Simulation summary

- amorphous InGaZnO4, In atom (bonded to 5 O; to 6 O without the defect; 2.43 Å from the defect) at an O vacancy holding one H (charge +1; as H on metal; the missing O was bonded to 3 In and 1 Zn; nearest metals Zn at 1.9 Å, In at 2.0 Å, In at 2.4 Å, In at 2.4 Å and Ga at 3.5 Å): r²SCAN (remark: not checked against measurements; a learned potential made the glass; without the cell's charged background, about 0.2 eV higher per unit of positive charge; with the core hole its sign may differ) initial-state ΔBE(In 1s) vs. the In mean in the defect-free film 0.35 eV, change in the atom's initial-state In 1s binding energy on introducing the defect 0.49 eV
- amorphous In-Zn oxide (In:Zn = 5:1), In atom (bonded to 5 O; to 6 O without the defect; 2.77 Å from the defect) at an O vacancy holding two H (charge +2; as one H on metal and a hydroxyl; the missing O was bonded to 4 In and 1 Zn; nearest metals Zn at 2.0 Å, In at 2.3 Å, In at 2.6 Å, In at 2.7 Å and In at 2.8 Å): r²SCAN (remark: not checked against measurements; a learned potential made the glass; without the cell's charged background, about 0.2 eV higher per unit of positive charge; with the core hole its sign may differ) initial-state ΔBE(In 1s) vs. the In mean in the defect-free film 0.48 eV, change in the atom's initial-state In 1s binding energy on introducing the defect 0.21 eV
- amorphous InGaO_x (In/Ga = 2/1), In atom (bonded to 5 O; to 4 O without the defect; 3.46 Å from the defect) at interstitial H (charge -1; as H on metal; nearest metals In at 1.9 Å, In at 2.0 Å, In at 2.4 Å, Ga at 2.7 Å and Ga at 3.2 Å): r²SCAN (remark: not checked against measurements; a learned potential made the glass; usually not the lowest form at this charge; without the cell's charged background, about 0.2 eV higher per unit of positive charge; with the core hole its sign may differ) initial-state ΔBE(In 1s) vs. the In mean in the defect-free film -0.13 eV, change in the atom's initial-state In 1s binding energy on introducing the defect -0.27 eV
- amorphous indium gallium zinc oxide with an atomic ratio of In:Ga:Zn = 2:1:1, In atom (bonded to 5 O; to 6 O without the defect; 2.29 Å from the defect) at an O vacancy (charge +2; the missing O was bonded to 2 In and 2 Zn; nearest metals Zn at 1.8 Å, Zn at 2.1 Å, In at 2.3 Å, In at 2.7 Å and Ga at 3.3 Å): r²SCAN (remark: not checked against measurements; a learned potential made the glass; includes a lasting rearrangement of the glass; without the cell's charged background, about 0.2 eV higher per unit of positive charge; with the core hole its sign may differ) initial-state ΔBE(In 1s) vs. the In mean in the defect-free film 0.07 eV, change in the atom's initial-state In 1s binding energy on introducing the defect 0.16 eV